C11b niobium disilicide | r²SCAN | ΔH_f: -0.42 eV/atom; vs measured: NbSi2 (hexagonal, P6222): formation enthalpy = -138.1 kJ/mol (298 K)
Li2CaGd4Mg4Si4O16F8 (I4_122) | HSE06 | ΔH_f: -3.34 eV/atom
Pd3Cu (I4/mmm) | r²SCAN | ΔH_f: -0.06 eV/atom
Cs2PaO3 (Cmcm) | r2SCAN+rVV10 | ΔH_f: -2.65 eV/atom
Cs16Li16Co7O27(BO3)(O2) (P1) | r2SCAN+U | ΔH_f: -1.66 eV/atom
CsAuTe (Pmma) | r²SCAN | ΔH_f: -0.84 eV/atom
InMo2O4 (P-6m2) | r²SCAN | ΔH_f: -1.69 eV/atom
LaTh2C6 (C2/c) | r²SCAN | ΔH_f: -0.36 eV/atom
Rb3Sr2NbO6 (C2/m) | r2SCAN+rVV10 | ΔH_f: -2.58 eV/atom
tantalum (Ta) (P2/m) | PBEsol | ΔH_f: 0.04 eV/atom
Ca2HfO4 (Pbca) | r²SCAN | ΔH_f: -3.51 eV/atom
Pt2ZnAl (I4/mmm) | r²SCAN | ΔH_f: -0.85 eV/atom
Sc6Al4N3 (C2/m) | r²SCAN | ΔH_f: -1.18 eV/atom
CsPd4Se2Cl4 (P-42m) | r²SCAN | ΔH_f: -0.84 eV/atom
BC35N2 (Cm) | r2SCAN+rVV10 | ΔH_f: -0.05 eV/atom
vanadium pentoxide (V2O5) (I4/m) | r2SCAN+D4 | ΔH_f: -2.46 eV/atom; vs measured: V2O5 (Pmmn): formation enthalpy = -1600 kJ/mol, or -2.3 eV/atom (298 K)
Ni9Zn2Ga7 (Cmmm) | r²SCAN | ΔH_f: -0.34 eV/atom
Ag16BiB15O32 (P1) | r2SCANh | ΔH_f: -1.58 eV/atom
Ra2N (R-3m) | r2SCAN+rVV10 | ΔH_f: -0.43 eV/atom
AgAl5S8 (P4332) | HSE06 | ΔH_f: -1.04 eV/atom
Ti31N38 (P-4m2) | r²SCAN | ΔH_f: -1.67 eV/atom
TaFeAs (F-43m) | r²SCAN | ΔH_f: -0.37 eV/atom
Sc4TaN4 (P3m1) | r²SCAN | ΔH_f: -1.84 eV/atom
PbHg10TcTe4S8 (P1) | r2SCAN+rVV10 | ΔH_f: -0.13 eV/atom
NiRuP (P-62m) | r²SCAN | ΔH_f: -0.50 eV/atom
Sr3Cu2In3 (C2/m) | r²SCAN | ΔH_f: -0.38 eV/atom
ordered Hf0.875Zr0.125O2 (P1) | r²SCAN | ΔH_f: -3.77 eV/atom
Mo5TcGe6Si6 (Cmm2) | r²SCAN | ΔH_f: -0.31 eV/atom
ZnSc2Ga2O7 (P6_3mc) | r²SCAN | ΔH_f: -2.74 eV/atom
NiCuZnGa (F-43m) | r²SCAN | ΔH_f: -0.21 eV/atom
Ba4AgSc2O7Br2 (I4mm) | r2SCAN+rVV10 | ΔH_f: -2.89 eV/atom
TiAsTe4 (Cmc2_1) | r2SCAN+D4 | ΔH_f: -0.34 eV/atom